DFT results

HSE06 hybrid DFT gives CsPbBr<sub>3</sub> (R-3c) ((0001) in-plane biaxial strain of +3%, no out-of-plane cell relaxation) a mean nearest-neighbor separation of 3.221 Å, a smallest first-neighbour distance of lead of 3.064 Å and a maximum first-shell Pb–neighbour separation r<sub>max</sub> of 3.064 Å.
PET-OMat-S (machine-learned potential) predicts that Cd<sub>4</sub>BeSeTe<sub>4</sub> (R3m) has an elastic modulus C<sub>44</sub> of 13.72 GPa, a Poisson's ratio (Voigt–Reuss–Hill average) of 0.329, a polycrystalline longitudinal elastic wave velocity v<sub>l</sub> of 3.309 km s⁻¹, a S-wave velocity of the polycrystalline material of 1.669 km s⁻¹ and a θ<sub>D</sub>^el of 175.0 K.
r2SCAN meta-GGA predicts that ZnCd<sub>5</sub>Se<sub>2</sub>Te<sub>4</sub> (P3m1) (remark: without LO-TO splitting) has a highest-frequency Γ mode without LO–TO splitting of 190 1/cm.
r2SCAN meta-GGA predicts that BeMg3SeTeS2 (Cm) (+1.6% strain along [010], no Poisson relaxation) has a mean nearest-neighbor separation of 2.357 Å, a smallest first-neighbour distance of tellurium of 2.508 Å and a maximum first-shell Te–neighbour separation r<sub>max</sub> of 2.804 Å.
r2SCAN meta-GGA predicts that fluorite-type PtSn2 (Fm-3m) (remark: without LO-TO splitting) has a highest-frequency Γ mode without LO–TO splitting of 142 1/cm.
HSE06 hybrid DFT gives ordered K<sub>0.5</sub>Rb<sub>0.5</sub>LiCdO<sub>2</sub> (Cm) a calculated band-gap energy of 2.68 eV.
HSE06 hybrid DFT predicts that In<sub>2</sub>Sn<sub>2</sub>BiSb (P-4m2) has a density of states N(E) averaged over approximately E<sub>F</sub> ± 0.4 eV of 0.400 states/eV per atom.
GGA-PBEsol gives ordered Ga<sub>0.2</sub>Al<sub>0.8</sub>P<sub>0.2</sub>Sb<sub>0.8</sub> (R3m) ((0001) in-plane biaxial strain of +1%) (remark: doubtful: the gap is so narrow that the bands may be crossed or inverted) a calculated band-gap energy of 0.11 eV.